Computed values

Formula; Space group; Case; Method; Result
MnMg2I6; -; atomically thin sheet; HISS; "calculated widest gap near the Fermi level 4.646 eV; calculated gap between filled and empty levels 4.646 eV; largest spin moment on one atom 4.744 μB"
AlAu3Ba4; Pmm2; point defect O(i)^{×}, 32-atom cell; HSE06; density of states within about 0.4 eV of the Fermi level 0.606 states/eV per atom
In5GaN6; R3; P substituting for N (site 4 of 4), 1 in 12; MACE-MPA-0+D3(BJ) (machine-learned potential); substitution energy 0.56 eV
Al2Mg2S3Te2; P-3m1; -; rVV10; calculated smallest direct gap 2.525 eV